{"compound": "In₄AsBi₃", "space_group": "R3m", "method": "DFT-HSE06", "computed energy gap [eV]": 0.00}